Computed values

The reaction [C5H14NSi]* + Ru(acac)2(CO)2 → acac* + [C5H14NSi]Ru(acac)(CO)2* (Ru(acac)2(CO)2 = bis(acetylacetonato)dicarbonylruthenium) at a full inhibitor layer of (dimethylamino)trimethylsilane (bound by SiMe3(NMe2) → SiC5H14N* + ½ H2; 1.9 per nm²) on pristine Ru(0001) (1.57 nm² periodic slab model) was studied in r2SCAN+rVV10 (remark: not checked against measurements; from a constrained structure, not a true saddle), where its apparent activation energy relative to the separated reactants equals 3.30 eV and its energy barrier with respect to the adsorbed state equals 4.82 eV.